Within harmonic transition-state theory on optB88-vdW//rev-vdW-DF2, the elementary step *N2H4 → 2 *NH2 on Ir(211) in the presence of 9.1 preadsorbed NH species per nm² (surface cell area 1.09 nm²) (remark: the same calculation in rev-vdW-DF2 missed its lab check on clean surfaces' barriers; the barrier may be too high, as the path starts above the reactants' lowest state; the saddle has no imaginary mode on a rigid slab; the layer rearranges into a higher form than its reference, and a lower one may exist; the barrier may be too low, as DFT didn't follow the whole path; any barrier to entering the layer is left out) is found to have a log10 of the reactive uptake coefficient at 300 °C, excluding site blocking by the layer of -1.7.
Within harmonic transition-state theory on RPBE//rev-vdW-DF2, the reaction MoH2(EtCp)2* → MoH(EtCp)2* + H* on Mo(110) precovered with 9.1 NH per nm² (1.75 nm² cell) (remark: the layer has a lower arrangement that the search missed; the barrier may be far too high, as the path may not begin at the reactant's lowest pose; may be too fast, as any rise to the separated fragments isn't counted) is found to have a log10 of the reactive uptake coefficient at 300 °C, excluding site blocking by the layer of -14.4.
N2H4* → NH2NH* + H* on Rh(111) at an hfac precoverage of 1.3 nm⁻² (1.57 nm² cell, hfac: hexafluoroacetylacetonate) was studied in harmonic transition-state theory on RPBE//rev-vdW-DF2 (remark: any barrier to entering the layer is left out), where its log10 of the reactive uptake coefficient at 300 °C, excluding site blocking by the layer equals -3.9.
Within harmonic transition-state theory on optB88-vdW//rev-vdW-DF2, the reaction CH3OH* → CH2OH* + H* on Ru(0001) precovered with 11.8 F per nm² (1.02 nm² cell) (remark: the same calculation in rev-vdW-DF2 missed its lab check on clean surfaces' barriers; the barrier may be too high, as the path starts above the reactants' lowest state; any barrier to entering the layer is left out) is found to have a log10 of the reactive uptake coefficient at 300 °C, excluding site blocking by the layer of -5.2.